O vacancy whose neighbors include 2 N in place of 2 O, near the interface of a-HfO₂ on a-InGaZn₄O₇, 0.6 Å into the amorphous InGaZn4O7 from interface 1
functional: HSE
remark: one site in one model; one charge is only metastable; the glass itself may hold the carrier; the defect moves or rebonds away from this site; a nearby site is lower; a lower state of another sort isn't counted; includes a wider rearrangement of the stack; an unsure charge correction; this method missed its lab check
defect level (+6/+5) above E_V of a-InGaZn₄O₇: 3.46 eV

zinc on the aluminum site near the interface of a-Al₂O₃ on a-InGaZn₄O₇, 5.1 Å into the amorphous Al2O3 from interface 2, at a site bonded to 5 O
functional: HISS
remark: one site in one model; a metastable level in HSE06; includes a wider rearrangement of the stack; involves a charge at which the stack's own anions bond to each other; not converged with the cell's size; the same calculation in HSE06 missed its lab check
defect level (+1/0) above E_V of a-InGaZn₄O₇: 2.86 eV